First-principles data

Formula & Space group & Case & Functional & Remark & Result \\
\hline
CrSnO$_2$ & P6$_3$/mmc & neutral Sn monovacancy ($\mathrm{V_{Sn}}$), 32-atom cell & PBEsol & - & net spin moment of the cell 23.06 μB; largest spin moment on one atom 2.515 μB \\
MgCu$_2$SiSe$_4$ & Pmn2$_1$ & substitutional W impurity at the Si site ($\mathrm{W_{Si}}$), 12.5% W & r²SCAN & - & net spin moment of the cell 2 μB; largest spin moment on one atom 1.242 μB \\
Ni$_2$AlO$_4$ & I4$_1$/amd & substitutional Zn impurity at the Al site ($\mathrm{Zn_{Al}}$), 1 in 4 & HISS & - & net spin moment of the cell 11 μB \\
Ga2Al2P3Sb & P3m1 & neutral Sb vacancy, 32-atom cell & HSE06 & doubtful & net spin moment of the cell 0.500 μB; largest spin moment on one atom 0.110 μB \\
AgPbBr$_3$ & Pm & neutral Pb monovacancy ($\mathrm{V_{Pb}}$), 35-atom cell & r²SCAN & doubtful & net spin moment of the cell 2 μB \\
HgZn7Se8 & Pm & Sb substituting for Se (site 3 of 8), 1 in 16 & r²SCAN & doubtful & net spin moment of the cell 0.333 μB; largest spin moment on one atom 0.076 μB \\
VPt$_2$Se$_4$Te$_2$ & C2/m & neutral Cu interstitial defect ($\mathrm{Cu_{i}}$), 27-atom cell & HSE12 & - & net spin moment of the cell 5.945 μB; largest spin moment on one atom 1.941 μB \\
Na$_3$InP$_2$O$_8$ & C2/m & substitutional Ge impurity at the P site ($\mathrm{Ge_{P}}$), 1 in 8 & PBEsol & - & net spin moment of the cell 1 μB; largest spin moment on one atom 0.431 μB \\
Sn3O4 & P21/c & Co substituting for Sn (6-fold site), 1 in 12 & rVV10 & - & net spin moment of the cell 1 μB; largest spin moment on one atom 0.764 μB \\
ordered Hf$_{0.5}$Zr$_{0.25}$Ti$_{0.25}$O$_2$ & P-42m & neutral Hf monovacancy ($\mathrm{V_{Hf}}$), 24-atom cell & optB86b-vdW & - & net spin moment of the cell 4 μB; largest spin moment on one atom 0.489 μB \\
NiBi2F8 & - & neutral F vacancy (next to 1 Ni) in a sheet, 33-atom cell & LDA+U & - & net spin moment of the cell 5 μB; largest spin moment on one atom 1.753 μB \\
MnAl & Pm-3m & substitutional As impurity at the Al site ($\mathrm{As_{Al}}$), 1 in 16 & HSE06 & doubtful & net spin moment of the cell 57.6 μB \\
Ba$_2$ThAg$_2$Se$_5$ & C2/m & substitutional La impurity at the Ba site ($\mathrm{La_{Ba}}$), 1 in 6 & r²SCAN+D3(BJ) & doubtful & net spin moment of the cell 0.500 μB; largest spin moment on one atom 0.075 μB \\
Cs$_4$ZnAs$_2$ & R-3m & neutral Cs monovacancy ($\mathrm{V_{Cs}}$) (4-fold site), 28-atom cell & r²SCAN+D4 & doubtful & net spin moment of the cell 0.250 μB; largest spin moment on one atom 0.016 μB \\
CaZnAsCl & - & substitutional Te impurity at the Cl site ($\mathrm{Te_{Cl}}$) in a sheet, 1 in 8 & r²SCAN & doubtful: the moment doesn't fit the electron count, so bands are partly filled on this k-mesh & net spin moment of the cell 0.556 μB; largest spin moment on one atom 0.124 μB \\
hexagonal CsAlF$_4$ & P-62m & substitutional Sn impurity at the Al site ($\mathrm{Sn_{Al}}$), 1 in 6 & LDA & - & net spin moment of the cell 1 μB; largest spin moment on one atom 0.345 μB \\